[r2SCAN+D3(BJ)] Cd2OS (I-42d): ΔEf = -1.0 eV/atom
[DFT (PBEsol)] Sr2AuP (Fm-3m): ΔEf = -0.9 eV/atom
[WC] YInS2 (R-3m): ΔEf = -1.5 eV/atom
[rev-vdW-DF2] ZrAuIn2 (P4/mmm): ΔEf = -0.4 eV/atom
[HSE06 hybrid DFT] MgCuP (P4/nmm) (remark: doubtful: it includes the strain energy of another functional's geometry): ΔEf = -0.5 eV/atom
[r2SCAN meta-GGA] Zr2WN3 (P-3m1): ΔEf = -1.2 eV/atom
[PET-OMat-S (machine-learned potential)] InAlPAs (Cc): ΔEf = -0.4 eV/atom
[DFT (PBEsol)] CaPdAs2O6 (R3): ΔEf = -1.3 eV/atom
[SOGGA] BaAgAl (P4/nmm): ΔEf = -0.2 eV/atom
[HSE06 hybrid DFT] Ag2HgSiSe3Te (Cm): ΔEf = -0.3 eV/atom
[BLYP] Sc3Ga2N5 (R-3m) (remark: doubtful: it includes the strain energy of another functional's geometry): ΔEf = -1.3 eV/atom
[r2SCAN+rVV10] Pb4Bi2O (I4/mmm): ΔEf = -0.3 eV/atom
[r2SCAN meta-GGA] Sc4LiMg (P-1): ΔEf = 0.0 eV/atom
[BEEF-vdW] NbAgNi4 (F-43m): ΔEf = -0.1 eV/atom
[SCAN+rVV10] NbVO5 (P2_1/m) (remark: doubtful: the cell isn't fully relaxed): ΔEf = -2.7 eV/atom
[r2SCAN meta-GGA] Al2Te4Se (I4/m): ΔEf = -0.4 eV/atom